Task: estimate the optB88-vdW result for ScRhPtIn (100) (I-4m2, no. 119) (12.8 Å film) (remark: doubtful: it includes the strain energy of another functional's geometry).
Answer: E<sub>surf</sub> 1.56 J/m²

Task: estimate the HSEsol result for CoCrAs<sub>2</sub> (100) (Pmn2<sub>1</sub>, no. 31) (5.2 Å film) (remark: doubtful: it includes the strain energy of another functional's geometry).
Answer: E<sub>surf</sub> 1.38 J/m²

Q: What does HSE06 hybrid DFT give for Ru<sub>2</sub>Co<sub>2</sub>NiAl<sub>5</sub> (11-20) (R-3m, no. 166) (8.2 Å film) (remark: doubtful: it includes the strain energy of another functional's geometry)?
A: The E<sub>surf</sub> is 2.54 J/m².

Task: estimate the DFT (PBEsol) result for Mg<sub>3</sub>La<sub>4</sub>Ge (110) (P4/mmm, no. 123) (11.1 Å film).
Answer: E<sub>surf</sub> 0.85 J/m²

Task: estimate the DFT (PBEsol) result for CaAg<sub>2</sub>SiSe<sub>4</sub> (100) (I222, no. 23) (10.6 Å film) (remark: doubtful: the cells may differ in a second way, such as a distortion that only some of them made, so their differences needn't come from the stated change).
Answer: E<sub>surf</sub> 0.22 J/m²

Task: estimate the DFT (PBEsol) result for Hf<sub>2</sub>MoSi<sub>2</sub> (100) (P4/mbm, no. 127) (9.9 Å film).
Answer: E<sub>surf</sub> 2.76 J/m²

Task: estimate the r²SCAN+rVV10 result for the (110) surface of Rb2KCoH6 (Fm-3m) (11.7 Å film) (remark: doubtful: it includes the strain energy of another functional's geometry).
Answer: E<sub>surf</sub> 0.53 J/m²

Q: What does BEEF-vdW give for LaRuSn (001) (C2/m, no. 12) (19.9 Å film) (remark: doubtful: it includes the strain energy of another functional's geometry)?
A: The E<sub>surf</sub> is 0.78 J/m².

Q: What does DFT (PBEsol) give for the (010) surface of Cs2AuCuSe2 (C2/m) (10.8 Å film)?
A: The E<sub>surf</sub> is 0.25 J/m².

Task: estimate the PET-OMAD-S (machine-learned potential) result for the (010) surface of ZrTi2WN2 (Amm2) (13.8 Å film).
Answer: E<sub>surf</sub> 1.84 J/m²

Q: What does DFT (PBEsol) give for Cu<sub>2</sub>HfS<sub>2</sub>Se (001) (C2/m, no. 12) (19.9 Å film)?
A: The E<sub>surf</sub> is 0.46 J/m².

Task: estimate the LDA (VWN) result for the (11-20) surface of BaAg2 (P6/mmm) (14.4 Å film) (remark: doubtful: it includes the strain energy of another functional's geometry).
Answer: E<sub>surf</sub> 0.76 J/m²

Q: What does r2SCAN meta-GGA give for Li<sub>2</sub>O (110) (Fm-3m, no. 225) (11.3 Å film)?
A: The E<sub>surf</sub> is 1.09 J/m².

Q: What does r²SCAN+SOC give for Hf<sub>5</sub>CN<sub>4</sub> (110) (C2/m, no. 12) (12.1 Å film) (remark: doubtful: it includes the strain energy of another functional's geometry)?
A: The E<sub>surf</sub> is 2.76 J/m².

Task: estimate the r2SCAN meta-GGA result for BaAgGaGe<sub>2</sub> (100) (I-4m2, no. 119) (6.9 Å film).
Answer: E<sub>surf</sub> 0.68 J/m²

Task: estimate the HSE06 hybrid DFT result for YNi<sub>2</sub>Al<sub>2</sub> (100) (I4/mmm, no. 139) (4.0 Å film) (remark: doubtful: it includes the strain energy of another functional's geometry).
Answer: E<sub>surf</sub> 1.50 J/m²